Relaxed structures from a DFT study of the aqueous cleavage of the Si-O bond of Si(OSiH3)F2-OSiH3 (a cluster model of SiO2) by HF with acetic acid; 3 further explicit waters, its parts already together

They can include metastable forms and fragments. Learned potentials proposed many of the starting structures.

The products' complex (2 C, 3 F, 17 H, 7 O and 3 Si atoms, singlet), relaxed in B3LYP-D4 in a continuum of water:
32
pbc="F F F"
F 3.079 0 2.032
Si 1.569 0.452 1.647
F 1.336 1.184 3.136
O 0.32 -0.585 1.823
Si -0.841 -1.016 2.916
O -1.134 1.336 -0.623
Si -1.528 2.667 0.285
F 1.515 1.893 0.894
C -1.786 -3.413 -0.818
C -1.181 -2.042 -0.815
O -2.007 -1.091 -0.441
O -0.004 -1.827 -1.118
O 0.387 1.64 -2.741
O 2.996 1.082 -1.926
O 1.837 -0.322 -0.017
H -1.403 -2.308 2.465
H -1.908 0.009 2.959
H -0.251 -1.179 4.265
H -0.686 3.818 -0.117
H -2.957 3.008 0.072
H -1.329 2.351 1.716
H 3.591 0.607 -2.528
H -1.961 -3.714 0.228
H -2.761 -3.399 -1.327
H -1.11 -4.132 -1.295
H -1.595 -0.165 -0.488
H 1.327 1.441 -2.529
H 0.142 1.008 -3.433
H 3.495 1.861 -1.628
H -0.541 1.442 -1.428
H 2.322 0.197 -0.724
H 1.064 -0.802 -0.44
